{"formula": "Ge3SSeTe", "sg": "P3m1", "case": "(11-20) surface, 5.9 Å film", "xc": "AM05", "remark": "doubtful: it includes the strain energy of another functional's geometry", "γ_surf [J/m^2]": 0.37}